Simulation summary

At the MACE-MPA-0 (machine-learned potential) level, CdHfTiO5 (Cmc21) shows a formation energy per atom of -2.87 eV/atom. According to DFT-PBEsol, Se substituting for N in MnN (Fm-3m) (1 in 16) (remark: not the ground state) has a ΔE_sub of 3.74 eV. At the DFT-r2SCAN level, S_C in CV2 (P-3m1) (1 of 9 replaced) shows an a of 2.918 Å, a unit-cell parameter c of 4.514 Å, an average distance from the dopant site to its 6 nearest neighbors of 2.170 Å and a relative variation of the volume per atom of 3.184 %. At the MACE-MPA-0 (machine-learned potential) level, a neutral B interstitial in AlB2-type HfB2 (P6/mmm) (24-atom cell, Hf-rich) shows an E_form of 6.93 eV. According to DFT (LDA), the Bi4Ni (100) surface (P4/nbm) (13.0 Å thick layer) has a work function of 4.12 eV. At the DFT-PBEsol level, the AlCrF6 (11-20) surface (R-3) (12.4 Å thick layer) shows a VBM depth below vacuum of 7.47 eV. At the PBEsol+D3(BJ) level, the pyrite-type lead dioxide (001) surface (8.1 Å thick layer) shows a VBM depth below vacuum of 7.20 eV. According to PBEsol+DMFT, TaFeSr2O6 (Fm-3m) (remark: not the ground state) has a maximum long-time d-shell magnetic moment in the paramagnetic phase of 4.680 μ_B and a maximum short-time (τ = 0) d-shell moment of 4.709 μ_B.